Formula & System & Theory & Remark & Adsorption energy penalty vs. the clean surface (positive = weaker binding) [eV] \\
\hline
Ir(CH$_2$CHCH$_2$)$_3$ on CH$_2$CHCH$_2$-precovered Ir(111) (1.9 CH$_2$CHCH$_2$/nm²) & supercell area of 1.61 nm² & r2SCAN+rVV10//rev-vdW-DF2 & the same calculation in rev-vdW-DF2 missed its lab check on clean surfaces; it binds differently on the clean surface & 0.30 \\
Ni(PF$_3$)$_4$(ads) on (Ni,Si)-terminated NiSi(111) with preadsorbed Ni (7.8 nm⁻²) & supercell area of 1.54 nm² & rev-vdW-DF2 & this method missed its lab check on clean surfaces; an adsorbed state may be short-lived; it binds differently on the clean surface & -0.22 \\
N* on EtCp-precovered Mo(110) (2.3 EtCp/nm²) & supercell area of 1.75 nm² & RPBE//rev-vdW-DF2 & the same calculation in rev-vdW-DF2 missed its lab check on clean surfaces; the clean surface's cell may differ in width & 0.13 \\
SiCl$_4$* on (CH$_3$)$_3$CN-precovered Si-terminated t-MoSi$_2$(112) (2.4 (CH$_3$)$_3$CN per nm²) & supercell area of 1.65 nm² & rev-vdW-DF2 & this method missed its lab check on clean surfaces; the clean surface's cell may differ in width & 0.00 \\
Al(CH$_3$)$_2$Cl on EtCp-covered Al/Ni-terminated NiAl(110) (3.0 EtCp per nm²) & supercell area of 1.64 nm² & RPBE//rev-vdW-DF2 & the same calculation in rev-vdW-DF2 missed its lab check on clean surfaces; it may split as it lands; the clean surface's cell may differ in width; it binds differently on the clean surface & 0.56 \\
SiH3 adsorbed on Ru(10-15) precovered with 5.9 Si per nm² & 1.35 nm² cell & optB88-vdW//rev-vdW-DF2 & the same calculation in rev-vdW-DF2 missed its lab check on clean surfaces; an adsorbed state may be short-lived & 0.08 \\
Ti(CH3)2Cp2 adsorbed on Si-terminated C54-TiSi2(111) precovered with 8.8 Cl per nm² & supercell area of 1.82 nm² & r2SCAN+rVV10//rev-vdW-DF2 & the same calculation in rev-vdW-DF2 missed its lab check on clean surfaces; the surface itself rearranges; the layer rearranges into a lower form than its reference; may include a further rebuilding of the surface; it binds differently on the clean surface & -0.15 \\
Rh(C2H4)2(acac) adsorbed on Rh(111) precovered with 1.3 acac per nm² & 1.57 nm² cell, acac: acetylacetonate & r2SCAN+rVV10//rev-vdW-DF2 & the same calculation in rev-vdW-DF2 missed its lab check on clean surfaces; it may split as it lands; the slab's lower magnetic state isn't used & 0.17 \\
Ni(CH2CHCH2) adsorbed on Ni-terminated δ-Ni2Si(100) (axes b < a < c) precovered with 8.6 SiCl per nm² & 1.05 nm² cell & rev-vdW-DF2 & this method missed its lab check on clean surfaces; the layer rearranges into a lower form than its reference; it binds differently on the clean surface & 1.88 \\
Cu(Me-amd) adsorbed on Al-terminated θ-CuAl2(001) precovered with 2.2 Me-amd per nm² & 1.83 nm² cell, Me-amd: N,N'-dimethylacetamidinate & optB88-vdW//rev-vdW-DF2 & the same calculation in rev-vdW-DF2 missed its lab check on clean surfaces; the surface itself rearranges; it may split as it lands; an adsorbed state may be short-lived; the layer has a lower arrangement that the search missed; the clean surface's cell may differ in width & 0.09 \\